Q: What does r2SCAN+U give for Fe2Ba3TeO9 (P63mc)?
A: The density is 6.40 g/cm³ and the energy above competing phases is -41 meV/atom.

Task: estimate the r²SCAN result for PtBaO3 (Pm-3m).
Answer: shear modulus 72 GPa and Young's modulus 188 GPa

Task: estimate the Boltzmann equation in r2SCAN+rVV10, with Sn's mass set to 72.6 result for SnAsS (P-1) (temperature: 300, mass of: Sn, mass: 72.6).
Answer: mean lattice thermal conductivity at 300 K by the Boltzmann equation in r2SCAN, with one element's mass changed 3.48 W/(m K), lattice thermal conductivity in its best direction at 300 K by the Boltzmann equation in r2SCAN, with one element's mass changed 6.55 W/(m K), lattice thermal conductivity in its worst direction at 300 K by the Boltzmann equation in r2SCAN, with one element's mass changed 1.24 W/(m K), ratio of the best direction's lattice thermal conductivity to the worst's at 300 K by the Boltzmann equation in r2SCAN, with one element's mass changed 5.27, mean lattice thermal conductivity with one isotope of each element at 300 K by the Boltzmann equation in r2SCAN, with one element's mass changed 3.50 W/(m K) and mean width of the phonons, as a share of their frequency, at 300 K by the Boltzmann equation in r2SCAN, with one element's mass changed 1.79 %

Task: estimate the r2SCAN, from the Fermi surface result for LiMg2Ag2 (Cmcm).
Answer: mean plasma frequency 7.19 eV

Q: What does r2SCAN+rVV10 give for Pd2GaTe (P21/c)?
A: The bulk modulus is 103 GPa.

Q: What does r2SCAN+rVV10 give for Mg3SeS2 (Cc)?
A: The shear modulus is 19 GPa and the Young's modulus is 52 GPa.

Q: What does DFT-LDA give for SnBaLi2Te4 (I-42m)?
A: The energy of formation is -0.90 eV/atom.

Task: estimate the strained cells' stresses (r2SCAN+rVV10) result for Ga4GeSb2Te (I-42m).
Answer: longitudinal modulus, as AMSET was given it 110 GPa

Q: What does r2SCAN+rVV10 give for the (010) surface of ZnAg2Br2Cl2 (C2) (remark: may be polar)?
A: The surface energy is 0.54 J/m2.

Task: estimate the r²SCAN result for Y3Te4 (R3m).
Answer: width of the hyperbolic range of photon energy 0.46 eV, chroma C* 10, lightness L* 61, redness a* 1, yellowness b* -10 and least plasma energy over polarisations 0.19 eV

Task: estimate the r²SCAN result for Ni3Sr2Si2 (Pmma).
Answer: bulk modulus 76 GPa

Task: estimate the r2SCAN with the coupling to phonons result for rock-salt InAs (Fm-3m).
Answer: Sommerfeld coefficient γ in r2SCAN, with any correction for spin-orbit coupling 5.62 mJ/(mol K²)